Computed values

intermetallic TaCo<sub>2</sub>Al in Fm-3m, no. 225, biaxial ε<sub>∥</sub> = -1%, (001) plane
functional: MVS
magnetic moment per atom: 0.50 μB/atom
observed: unstrained TaCo2Al (L2_1, Fm-3m): saturation moment per atom = 0.375 μB

titanium vanadium silicide TiVSi in P4/nmm, no. 129
functional: LAK
atomic volume: 14.8 A^3/atom

calcium copper oxide Ca<sub>4</sub>CuO<sub>5</sub> in I4/m, no. 87
functional: r2SCAN meta-GGA
atomic volume: 13.0 A^3/atom

intermetallic Sc<sub>2</sub>CrAu<sub>9</sub> in P4/mmm, no. 123
functional: LAK
remark: doubtful: it includes the strain energy of another functional's geometry
heat of formation: -0.25 eV/atom

Ba<sub>2</sub>O<sub>6</sub>SeZn in Fm-3m, no. 225
functional: MACE-MPA-0 (machine-learned potential)
Hill-averaged shear modulus G<sub>H</sub>: 41.80 GPa
VRH Young's modulus: 110.9 GPa
elastic tensor component C<sub>11</sub>: 124.8 GPa
elastic tensor component C<sub>12</sub>: 97.18 GPa
elastic tensor component C<sub>44</sub>: 83.90 GPa
Poisson's ratio (Voigt–Reuss–Hill average): 0.326

K2Cu2STe in Amm2, on the lattice of Rb2Cu2STe
functional: PBE0
computed direct gap E<sub>g</sub>,dir: 3.221 eV

intermetallic Sc<sub>2</sub>Au<sub>2</sub>Ag<sub>3</sub> in C2/m, no. 12
functional: DFT (PBEsol)
heat of formation: -0.46 eV/atom

intermetallic V<sub>2</sub>Au<sub>3</sub>Zn in P4/mmm, no. 123, with the lattice vectors of V<sub>2</sub>Pt<sub>3</sub>Zn
functional: WC
computed band-gap energy: 0.00 eV